Formula; Case; Theory; Remark; Apparent activation energy relative to the gas-phase reactant [eV]
BH3* → BH2* + H* on Mo(321) precovered with 3.0 (CH3)3CN/nm²; 1.67 nm² cell; RPBE//rev-vdW-DF2; "the layer has a lower arrangement that the search missed; counts from the reactant's rearranged layer; the search may have missed a lower arrangement of the layer; any barrier to entering the layer is left out"; -2.33
Ir(CH2CHCH2)3* → Ir(CH2CHCH2)2(CH2CHCH)* + H* on Ir(111) precovered with 5.6 NH/nm²; 1.61 nm² cell; RPBE//rev-vdW-DF2; "the layer has a lower arrangement that the search missed; the search may have missed a lower arrangement of the layer"; 1.61